Ir(111) with no preadsorbed species, band of the skeletal bend at C bonded to Co, Ir and O (mixed with the Ir-C stretch of C bonded to Co, Ir and O; skeletal bend at Co bonded to six C and three Ir; the highest in wavenumber of 3 such; one mode per cell) at the reacting site after the step CoCp(CO)2 → Co(C5H5)(CO)* + CO*, 1.0 nm² per periodic cell / DFT-PBEsol (remark: such values missed their lab check in r2SCAN+rVV10; the product may have lower forms) / band position (harmonic approximation): 523 cm-1
zinc-blende SiGe (space group F-43m, No. 216), silicon-site mercury, an ordered alloy, charge 0, spin 1, about C3v symmetry, nucleus: Ge with 4 Si at 2.40 to 2.41 Å, 3.83 Å from the atom with the most spin, mean of 6 alike / DFT-HSE06 (remark: the ground state is unsure) / spin-up minus spin-down electron count in the atom's Voronoi cell: 0.034 electrons / s-projected spin magnetization within the atom's PAW sphere: 0.002 electrons / p-orbital spin population in the atom's PAW sphere: 0.020 electrons / Nd↑ − Nd↓ in the atom's PAW sphere: 0.001 electrons
elementary step WO(C₂H₄)Cl₃* + * → WOCl₃* + C₂H₄* on W(110) / harmonic transition-state theory on RPBE//rev-vdW-DF2 (remark: only an estimate, as no saddle converged) / lg(k_fwd/s⁻¹) at 200 °C: 3.5 / lg(k_fwd/s⁻¹) at 300 °C: 5.2 / lg(k_fwd/s⁻¹) at 400 °C: 6.4 / log₁₀(k_−1/s⁻¹), reverse step, per site with θ = 1 for each reacting adsorbate, T = 300 °C: -4.9
wurtzite aluminium nitride, interstitial aluminum, μ_tot(q = +1) = 0 μB, μ_tot(q = 0) = 1 μB / DD-r2SCAN / configuration coordinate displacement ΔQ for the +1/0 transition: 2.56 amu^½ Å / peak atomic displacement for the +1/0 charge-state pair: 0.37 Å
MgO (space group Fm-3m), Ti on Mg's site next to a vacancy of Mg, in its lowest form at each charge / DFT-r2SCAN (remark: not checked against measurements) / algebraically smallest eigenvalue of Pij, the elastic dipole tensor, in the 0 charge state (positive if the crystal expands): -0.5 eV / middle principal value of the elastic dipole tensor Pij at q = 0 (positive = expands the crystal): 0.9 eV / maximum eigenvalue of the elastic dipole tensor Pij for q = 0 (positive = expansive): 2.2 eV
amorphous In-Zn oxide (In:Zn = 1:2), O atom (bonded to 1 In and 3 Zn; 2.98 Å from the defect) at an O vacancy holding two H (charge 0; as two H on metals; the missing O was bonded to 2 In and 2 Zn; nearest metals In at 2.1 Å, Zn at 2.2 Å, Zn at 2.4 Å, In at 2.8 Å and Zn at 3.0 Å) / HSE06 on r2SCAN geometries (remark: such values missed their lab check; a learned potential made the glass; includes a lasting rearrangement of the glass) / C_Q (e²qQ/h) of ¹⁷O: -2.42 MHz
Pmc21 MgZnO₂ doped with 2.6×10^21 cm^-3 Al on Mg sites (12.5% substitution), ordered alloy, periodic dopants in charge state q = 0, undoped lattice parameters from r2SCAN, w/o SOC / HSE06 on r2SCAN geometries (remark: this method missed its lab check) / calculated bandgap shift upon doping, measured between the host-like band edges: -0.317 eV
amorphous Ga-Zn oxide (Ga:Zn = 1:2), O atom (neighbours Ga at 1.80 Å (which has 4 O), Zn at 1.90 Å (4 O), Zn at 1.98 Å (4 O); 3.23 Å from the defect) at an O vacancy holding one H (charge +1; as H on metal; the missing O was bonded to 2 Ga and 1 Zn; nearest metals Ga at 2.1 Å, Zn at 2.3 Å, Ga at 2.4 Å, Ga at 3.0 Å and Zn at 3.2 Å) / DFT-r2SCAN (remark: such values missed their lab check; a learned potential made the glass; includes a lasting rearrangement of the glass) / C_Q (e²qQ/h) of ¹⁷O: 3.43 MHz / η (EFG): 0.55
O vacancy near the SiO₂/Si(001) interface (model 3), 0.4 Å deep in the a-SiO₂ layer measured from interface 1, bonded to 2 Si / DFT-r2SCAN (remark: one site in one model; one charge is only metastable; the same calculation in HSE06 missed its lab check) / energy of the +2/0 charge transition level above the valence-band maximum of silicon: -1.34 eV / energy of the +1/0 charge transition level above the valence-band maximum of silicon: -2.68 eV
GeSi₃ (space group P-4m2, No. 115), germanium-site cerium, alloy with an ordered atomic arrangement / DD-RSH-CAM (remark: less sure for a partly filled d or f shell; a charge may not be stable; this method missed its lab check) / donor level (0/+) above Ev: 0.35 eV / donor level (0/+) below Ec: 0.52 eV / acceptor level (-/0) above Ev: 0.50 eV / acceptor level (-/0) below Ec: 0.37 eV
alpha-quartz silicon(IV) oxide (space group P3₂21, No. 154), fluorine-vacancy pair (F_O–V_O), spin state with total moment 0 μB for defect charge +3 and 1 μB for defect charge +2, metastable form of the defect at charge +3 / DD-r2SCAN (remark: one charge is never the lowest (negative U); the pair isn't bound at some charges; an unsure charge correction) / configuration coordinate displacement ΔQ for the +3/+2 transition: 5.69 amu^½ Å / peak atomic displacement for the +3/+2 charge-state pair: 0.82 Å
titanium disilicide (TiSi₂) (space group Cmcm, No. 63), titanium-site nickel, chemical-potential range limited by precipitation of the pure elements or by vacancies forming spontaneously, without other compounds as competing phases / optB86b-vdW on r2SCAN geometries (remark: not checked against measurements) / defect formation energy of dissolved Ni, Ti-rich chemical potentials, bulk Ni reference: 2.40 eV / defect formation energy of dissolved Ni, Si-rich chemical potentials, bulk Ni reference: 0.70 eV